Computed values

Compound	System	Functional	Remark	Result
Ru(0001), with a quarter layer of O in hcp hollows (2×2)	Ru atom (bonded to 10 C) of intact adsorbed (benzene)(1,3-cyclohexadiene)ruthenium, coverage 0.99 per nm²	RPBE ΔSCF on r2SCAN+rVV10 geometries	its lab check passed, but had no case like this; less sure for a transition metal in a compound	core-level Ru 3d5/2 binding energy (from the Fermi level, calibrated to one measured line) 279.98 eV; core-level Ru 3d5/2 binding-energy shift (relative to the substrate's own line) -0.02 eV
bare (110) face of RuAl	surface Ru atom (bonded to 6 Al and 4 Ru, and to C and O of the adsorbate; level with the adsorbate-free surface's top heavy atom) beside intact adsorbed acetone, θ = 1.00 nm⁻²	PBEsol ΔSCF on r2SCAN+rVV10 geometries	its lab check passed, but had no case like this; its calibration, in a metal, may not carry over	core-level Ru 3d5/2 binding energy (from the Fermi level, calibrated to one measured line) 279.16 eV